According to r²SCAN+rVV10, H2 adsorbed on β-Si3N4(0001) with 6.0 OH and 6.0 NH per nm², carrying the product of O-H* + Mo(NMe2)4 → O-Mo(NMe2)3* + HNMe2 (1.50 nm² surface unit cell) (remark: a bond of the adsorbed molecule is much longer than in the gas; the precursor's own reaction is doubtful; the slab has a lower form) has a closest approach of the molecule's H to any surface Mo atom of 1.74 angstrom, a maximum H-H bond elongation in the molecule upon adsorption of 25 % and a Bader net charge of the adsorbate of -0.17 e.
At the transition-state theory on HSE06-D3(BJ)//r²SCAN+rVV10 level, HfCl4 adsorbed on amorphous SiO₂ dried to 1.4 free OH per nm², with strained Si atoms exposed (1.45 nm² surface unit cell) (remark: not checked against measurements; one patch of a glass that a learned potential made; the slab has a lower form) shows an Arrhenius E_a for molecular desorption at 250 °C of 1.24 eV, a log10 of the rate coefficient for molecular desorption in s⁻¹ at 150 °C of 2.3, a log10 of the rate coefficient for molecular desorption in s⁻¹ at 250 °C of 5.2, a log10 of the rate coefficient for molecular desorption in s⁻¹ at 350 °C of 7.1 and a log10 of the rate coefficient for molecular desorption in s⁻¹ at 450 °C of 8.4.
At the rev-vdW-DF2//r²SCAN+rVV10 level, the reaction Ru(tmm)(CO)3 → Ru(tmm)(CO)3* (between the inhibitors; Ru(tmm)(CO)3 = tricarbonyl(trimethylenemethane)ruthenium) at a full inhibitor layer of acetone (bound by acetone → C3H5O* + ½ H2; 4.4 per nm²), less one molecule per cell, on bare Ru(0001) surface (1.57 nm² surface unit cell) (remark: not checked against measurements; the inhibitors move aside, over an unknown barrier) shows a reaction energy with the products still adsorbed, referenced to the separated reactants of -2.29 eV.
According to rev-vdW-DF2//r²SCAN+rVV10, the reaction Ru(acac)3 → C15H20O6Ru* + H* (by C-H scission; Ru(acac)3 = tris(acetylacetonato)ruthenium) on bare W(110) surface (1.48 nm² surface unit cell) (remark: r2SCAN+rVV10 missed its lab check on barriers; a lower path may exist; crowded by its periodic images; the adsorbed molecule has a nearly broken bond) has an energy barrier with respect to the adsorbed state of 1.90 eV.
According to transition-state theory on rev-vdW-DF2//r²SCAN+rVV10, the reaction O-[C4H12NSi]* + Ru(EtCp)2 → O-Ru(EtCp)* + [C4H12NSi]EtCp (Ru(EtCp)2 = bis(ethylcyclopentadienyl)ruthenium) at a full inhibitor layer of bis(dimethylamino)dimethylsilane (bound by SiMe2(NMe2)2 + H* → SiC4H12N* + C2H7N; 1.9 per nm²) on disordered RuO2 layer on Ru(0001), with 3.8 OH per nm² (a model of ruthenium's native oxide) (1.57 nm² cell, gas at 10 Pa) (remark: not checked against measurements; from a constrained structure, not a true saddle; its electronic state is in doubt; one patch of a glass that a learned potential made; with estimated vibrations) has a log10 of the surface reaction rate constant relative to the adsorbed state, k in s⁻¹, T = 250 °C of -37.4.
At the r²SCAN+rVV10 level, the reaction O-H* + HfCpCl3 → O-HfCl3* + CpH (HfCpCl3 = trichloro(cyclopentadienyl)hafnium) at a full inhibitor layer of aniline (bound by aniline + OH* → C6H6N* + H2O; 4.2 per nm²), less one molecule per cell, on amorphous HfO2 with 6.7 OH per nm² (1.19 nm² cell) (remark: one patch of a glass that a learned potential made) shows a net Bader charge of the reacting O atom at the TS of -1.27 e, a net Bader charge of the reacting H atom at the TS of 0.41 e, a net Bader charge of the reacting Hf atom at the TS of 2.53 e and a net Bader charge of the reacting C atom at the TS of -0.19 e.
According to transition-state theory on optB88-vdW//r²SCAN+rVV10, tricarbonyl(1,3-cyclohexadiene)ruthenium adsorbed on a full inhibitor layer of ethanol (bound by EtOH → C2H5O* + ½ H2; 6.7 per nm²), less one molecule per cell, on bare TiN(100) (1.78 nm² cell) (remark: not checked against measurements; with estimated vibrations) has an Arrhenius E_a for molecular desorption at 250 °C of 0.74 eV, a log10 of the rate coefficient for molecular desorption in s⁻¹ at 150 °C of 9.2, a log10 of the rate coefficient for molecular desorption in s⁻¹ at 250 °C of 10.9 and a log10 of the rate coefficient for molecular desorption in s⁻¹ at 350 °C of 12.0.
According to ωB97M-V//r²SCAN+rVV10, the reaction O-H* + SiHCl3 → O-SiCl3* + H2 on amorphous Al2O3 with 7.2 OH per nm² (1.11 nm² cell) (remark: r2SCAN+rVV10 missed its lab check on barriers; a higher saddle may lie on the way; one patch of a glass that a learned potential made; other bonds change too; the slab has a lower form) has a transition-state energy relative to the separated reactants of -0.19 eV.
At the transition-state theory on rev-vdW-DF2//r²SCAN+rVV10 level, tricarbonyl(trimethylenemethane)ruthenium adsorbed on a full inhibitor layer of (dimethylamino)trimethylsilane (bound by SiMe3(NMe2) → SiC5H14N* + ½ H2; 2.0 per nm²), less one molecule per cell, on bare Cu(100) (1.01 nm² cell, gas at 10 Pa) (remark: not checked against measurements; with estimated vibrations) shows a log10 of the equilibrium fractional coverage by the intact molecule at 250 °C, ignoring reactions of -5.6.
At the r²SCAN+rVV10 level, the reaction Si-H* + Mo(NtBu)2(NMe2)2 → Si-(Mo(NtBu)2(NMe2)2·H)* (Mo(NtBu)2(NMe2)2 = bis(tert-butylimido)bis(dimethylamido)molybdenum) on Si(100)-(2×1), with one H on each dimer atom (2.36 nm² cell) (remark: this method missed its lab check on barriers) shows an energy barrier with respect to the adsorbed state of 1.20 eV and a transition-state energy relative to the separated reactants of 0.52 eV.
At the transition-state theory on rev-vdW-DF2//r²SCAN+rVV10 level, the reaction MoO2Br* + H2 → MoHOBr(OH)* on amorphous WO₃ slab with 4.1 OH per nm², standing in for the native oxide on W, on which O-H* + MoO₂Br₂ → O-MoO₂Br* + HBr has taken place (at a gas pressure of 10 Pa, in a 1.46 nm² simulation cell) (remark: not checked against measurements; one patch of a glass that a learned potential made; with estimated vibrations) shows a log10 of the surface reaction rate constant relative to the adsorbed state, k in s⁻¹, T = 250 °C of -3.6.
According to transition-state theory on rev-vdW-DF2//r²SCAN+rVV10, the reaction C6H11* + H2O → C6H12O + H* at a full inhibitor layer of 3-hexyne (bound by hexyne + H* → C6H11*; 2.7 per nm²) on amorphous MoO₃ with 4.1 OH/nm² (model of the native oxide on Mo) (at a gas pressure of 10 Pa, in a 1.46 nm² simulation cell) (remark: r2SCAN+rVV10 missed its lab check on layers' densities and losses; a higher saddle may lie on the way; an unconfirmed saddle; one patch of a glass that a learned potential made; the loss may only thin the layer; with estimated vibrations) has a log10(net TOF / s⁻¹) at 150 °C, without competing reactions of -11.5, a log10(net TOF / s⁻¹) at 250 °C, without competing reactions of -9.1, a log10(net TOF / s⁻¹) at 350 °C, without competing reactions of -7.5 and a log10(net TOF / s⁻¹) at 450 °C, without competing reactions of -6.2.
According to transition-state theory on optB88-vdW//r²SCAN+rVV10, MoCl5 adsorbed on a full inhibitor layer of phenylphosphonic acid (bound by PhPO3H2 → PC6H6O3* + ½ H2; 2.0 per nm²), less one molecule per cell, on bare Mo(110) (1.54 nm² cell, gas at 10 Pa) (remark: not checked against measurements; with estimated vibrations) has a log10 of the equilibrium fractional coverage by the intact molecule at 400 °C, ignoring reactions of 0.0.
At the ωB97M-V//r²SCAN+rVV10 level, the reaction Ge-H* + SiCl4 → Ge-Cl* + SiHCl3 on H-covered Si₀.₅Ge₀.₅(100)-(2×1) in which both atoms of every dimer carry one H each (1.22 nm² surface unit cell) (remark: not checked against measurements; one random arrangement of the alloy) shows a reaction energy with the products still adsorbed, referenced to the separated reactants of -0.29 eV, an overall energy change of reaction from isolated reactants to isolated products of 0.10 eV and a byproduct desorption energy, E_des of 0.39 eV.